r2SCAN run on FrAgF5 (C2/m, monoclinic) (remark: without LO-TO splitting) finished: highest Γ-point phonon frequency = 603 cm⁻¹
AM05 run on BeSiBiSb (Cc) finished: volume = 25.7 A^3/atom
SevenNet-l3i5 (machine-learned potential) run on Au2Pd2SnSb (I4mm, tetragonal) finished: volume = 20.1 A^3/atom
r²SCAN+D3(BJ) run on CsRbHOCl (P1, triclinic) finished: volume = 26.6 A^3/atom
r2SCAN run on Mn2AlB2 MAB phase (Cmmm, orthorhombic), (001) biaxial strain, ε = +2% finished: maximum first-shell bond length around boron = 1.767 Å, out-of-plane strain normal to (001) = -0.762 %
HSEsol+SOC run on Ge5SSe3Te (R3m), at 3 GPa finished: computed min. direct gap = 0.423 eV
PBEsol run on AgAlS2 (P3m1, trigonal), +3% biaxial (0001) strain at constant perpendicular cell length (remark: without LO-TO splitting) finished: highest Γ-point phonon frequency = 412 cm⁻¹
HSE06 run on Gd3GaO (Pm-3m, cubic), -2.4% [001] uniaxial strain (remark: not the ground state) finished: electronic DOS in a window of about ±0.2 eV centered on the Fermi energy = 0.440 states/eV per atom, spin polarisation of the electronic states near the Fermi level = 36.60 %, maximum site-projected spin moment = 7.175 μ_B, strain energy = 4.354 meV per atom, axial stress under uniaxial loading (tensile positive) = -2.444 GPa
PBEsol run on CuAuCdGeS3Te (P1, triclinic) finished: volume = 22.4 A^3/atom
HSE06 run on PdSe5 (P2/m, monoclinic) finished: volume = 22.1 A^3/atom
r2SCAN run on Ca2ZnO2ClBr (I4mm, tetragonal) finished: crystal density = 3.923 g/cm³, ⟨d_NN⟩ = 2.351 Å, a-axis lattice constant = 3.951 Å, c-axis lattice parameter = 15.88 Å, mean Ca-site bond distance (CN = 4) = 2.488 Å
r2SCAN run on CuZn2GaS4 (I-4, tetragonal) (remark: without LO-TO splitting) finished: highest Γ-point phonon frequency = 359 cm⁻¹
HSE06 run on GaAl2P3 (P3m1) finished: computed band gap = 2.26 eV
r2SCAN run on BaPt3Cu2 (P6/mmm, hexagonal) finished: ρ(300 K) = 19.0 uOhm cm
PBEsol run on Na2BaP2 (I4/mmm) finished: lowest optical-branch frequency at the BZ center (negative for an imaginary mode) = 89.94 cm⁻¹
PBEsol run on ZrTiPt (P4/nmm, tetragonal) finished: formation enthalpy = -0.70 eV/atom
PBEsol run on Na2AlGaS4 (I-4) finished: formation enthalpy = -1.10 eV/atom
rev-vdW-DF2 run on RhSn2 (Fm-3m, cubic) finished: formation enthalpy = -0.24 eV/atom
PBEsol run on Y2HfO5 (Cmcm) finished: formation enthalpy = -3.60 eV/atom
MS1 run on ordered In0.25Ga0.75P0.25Sb0.5As0.25 (Pmm2, orthorhombic), -2% [001] uniaxial strain finished: volume = 26.4 A^3/atom
optPBE-vdW run on KSe (P63/mmc, hexagonal), in the KTe lattice finished: lowest optical-branch frequency at the BZ center (negative for an imaginary mode) = 24.25 cm⁻¹
vdW-DF-cx run on SrSeO4 (I41/a, tetragonal), (001) biaxial strain, ε = -0.75% finished: strain energy = 0.715 meV per atom, mean in-plane stress (negative in compression) = -1.110 GPa
TM run on FrK3Br4 (Cmmm, orthorhombic) (remark: doubtful: it includes the strain energy of another functional's geometry) finished: formation enthalpy = -1.89 eV/atom
BEEF-vdW run on Ba3Zn (P4/mmm, tetragonal) finished: electronic DOS in a window of about ±0.4 eV centered on the Fermi energy = 1.303 states/eV per atom
PBEsol run on CsRbS (R-3m) finished: G_H = 7.14 GPa, VRH Young's modulus = 18.72 GPa, elastic stiffness constant C11 = 25.22 GPa, elastic stiffness constant C12 = 11.44 GPa, elastic stiffness constant C13 = 12.69 GPa
HSE06 run on ordered In0.6Al0.4As0.6P0.4 (Cm, monoclinic) finished: CBM effective mass = 0.10 m₀
PET-OMat-S (machine-learned potential) run on Y3Sb2Se (C2/m, monoclinic) finished: volume = 28.0 A^3/atom
r2SCAN run on Ba2AuSb (P4/mmm, tetragonal), in the Sr2AuSb lattice finished: computed band gap = 0.00 eV
rVV10 run on GeSc4STe6 (P-3m1, trigonal) (remark: without LO-TO splitting) finished: highest Γ-point phonon frequency = 255 cm⁻¹
HSE06 run on CaY2O4 (Fd-3m) finished: computed min. direct gap = 5.917 eV
PBEsol run on ordered BaS0.75Te0.25 (Pmmm, orthorhombic) finished: formation enthalpy = -2.02 eV/atom
r2SCAN run on Y3PtZn2 (P-3m1) finished: crystal density = 7.470 g/cm³, ⟨d_NN⟩ = 3.010 Å, a-axis lattice constant = 4.976 Å, c-axis lattice parameter = 6.143 Å, mean first-shell distance ⟨R⟩ for the Y site = 3.208 Å